Computed values

We ran PET-OMAD-S+D3(BJ) (machine-learned potential) on the neutral Vac_{Se} defect (site 2 of 2) in Zn6S2Se3Te in P-4m2 (24-atom supercell, referenced to the pure elements) and found that its defect formation energy is 3.45 eV.
When the neutral Vac_{Y} defect in YBaSe2F in P4/mmm (30-atom supercell, referenced to the pure elements) is calculated with MACE-MPA-0 (machine-learned potential), the defect formation energy is 4.90 eV.